Computed values

When a lone Nb ad-atom on Rh(110) is calculated with transition-state theory on r²SCAN+rVV10 with PBEsol's prefactor (remark: this method missed its lab check on barriers; the adatom is metastable, as it's lower once it enters or rearranges the surface; the slab's magnetism may be an artefact), the surface-diffusion hop rate per path, second-lowest-barrier direction, 25 °C is 1.1e-18 s⁻¹, the surface-diffusion hop rate per path, second-lowest-barrier direction, 100 °C is 1.2e-12 s⁻¹, the surface-diffusion hop rate per path, second-lowest-barrier direction, 250 °C is 9.4e-06 s⁻¹ and the surface-diffusion hop rate per path, second-lowest-barrier direction, 400 °C is 0.062 s⁻¹.